DFT results

two-atom system of uncharged Ta and Pt in free space, lowest electronic state found, relative to the separated-atom limit; scalar-relativistic PBE0 (remark: not checked against measurements; lacks spin-orbit coupling, which matters here); energy relative to the separated atoms at R = 1.8 Å 0.122 eV; energy relative to the separated atoms at R = 2 Å -3.700 eV